Calculated properties

With r2SCAN+rVV10, we obtain for Mg2TiO4 [P4122] a D_calc of 3.58 g/cm^3, an energy relative to the most stable decomposition products of 12 meV atom⁻¹ and a cohesion energy of 6.05 eV/atom. In experiments on Mg2TiO4 (P4122), the density is 3.52 g/cm³ (tetragonal).
With r2SCAN meta-GGA, we obtain for orthorhombic Ag1 Ge1 O4 Rh1 [Pnma] a D_calc of 6.50 g/cm^3, an energy relative to the most stable decomposition products of 90 meV atom⁻¹ and a cohesion energy of 4.46 eV/atom.
With r2SCAN meta-GGA, we obtain for monoclinic O2 Pt1 [C2/m] a D_calc of 10.75 g/cm^3, an energy relative to the most stable decomposition products of 38 meV atom⁻¹ and a cohesion energy of 4.37 eV/atom. In experiments on O2 Pt1 (P-3m1), the density is 10.2 g/cm³.
With r2SCAN meta-GGA, we obtain for tetragonal Be1 Ca1 H1 Si1 [P4/nmm] a D_calc of 2.25 g/cm^3, an energy relative to the most stable decomposition products of 138 meV atom⁻¹, a cohesion energy of 3.52 eV/atom and a density of states at the Fermi level of 0.25 per eV per atom.
Calculations on orthorhombic Os1 P1 Sb1 [Pmn21] with r2SCAN meta-GGA yield a D_calc of 10.51 g/cm^3, an energy relative to the most stable decomposition products of 53 meV atom⁻¹ and a cohesion energy of 4.96 eV/atom.
Calculations on tetragonal ordered Cs0.5Rb0.5Cl [P4/mmm] with r2SCAN+rVV10 yield a D_calc of 3.79 g/cm^3, an energy relative to the most stable decomposition products of 5 meV atom⁻¹ and a cohesion energy of 3.36 eV/atom.
Calculations on BaTaO3F [Cmc21] with r2SCAN meta-GGA yield a D_calc of 7.07 g/cm^3, an energy relative to the most stable decomposition products of 31 meV atom⁻¹ and a cohesion energy of 6.71 eV/atom.
With optB86b-vdW, we obtain for hexagonal Br1 Rh1 Se1 [P63mc] a D_calc of 6.47 g/cm^3 and an energy relative to the most stable decomposition products of 5 meV atom⁻¹.
With r2SCAN+rVV10, we obtain for KBa3SrBi3 [P6322] a D_calc of 5.66 g/cm^3, an energy relative to the most stable decomposition products of 26 meV atom⁻¹, a cohesion energy of 3.20 eV/atom and a density of states at the Fermi level of 0.00 per eV per atom.
Calculations on trigonal Ba1 Te2 Tl2 [P-3m1] with r2SCAN+rVV10 yield a D_calc of 6.64 g/cm^3 and a cohesion energy of 3.39 eV/atom.
With optB86b-vdW, we obtain for triclinic Br3 Cl3 Ge2 Pb1 [P1] a D_calc of 4.40 g/cm^3.
Calculations on Ra2Pt2Hg [Immm] with r2SCAN meta-GGA yield a D_calc of 11.99 g/cm^3, an energy relative to the most stable decomposition products of 76 meV atom⁻¹, a cohesion energy of 3.57 eV/atom and a density of states at the Fermi level of 0.58 per eV per atom.
With r2SCAN meta-GGA, we obtain for Na5InO4 [Pmmn] a D_calc of 3.21 g/cm^3, an energy relative to the most stable decomposition products of 6 meV atom⁻¹ and a cohesion energy of 3.48 eV/atom.
Calculations on monoclinic Be2 Si2 Yb1 [C2/m] with r2SCAN meta-GGA yield a D_calc of 5.73 g/cm^3, a cohesion energy of 4.15 eV/atom and a density of states at the Fermi level of 0.134 per eV per atom.
Calculations on tetragonal Au1 F4 Rb1 [I4/mcm] with r2SCAN meta-GGA yield a D_calc of 5.23 g/cm^3, an energy relative to the most stable decomposition products of -100 meV atom⁻¹ and a cohesion energy of 3.24 eV/atom. As measured, it has a density of 5.25 g/cm³ (KBrF4 type, powder, X-ray density).
Calculations on hexagonal In2 P2 Sr1 [P63/mmc] with r2SCAN+rVV10 yield a D_calc of 4.83 g/cm^3, an energy relative to the most stable decomposition products of -72 meV atom⁻¹ and a cohesion energy of 3.65 eV/atom.